DFT results

## Cu at the Σ13 (431)[-111] symmetric tilt grain boundary in bcc Mo, substituting on the most open Mo site, one solute atom per 1.01 nm²
DFT (r2SCAN) results
remark: this method missed its lab check
dopant or impurity segregation energy, bulk Mo substitutional site as zero (negative if trapped): -0.07 eV